monoclinic TaLi<sub>3</sub>O<sub>4</sub> (space group C2/m), (0 1 0) surface, slab thickness = 7.6 Å by r²SCAN+D3(BJ)-ATM → γ<sub>surf</sub> 1.87 J m⁻²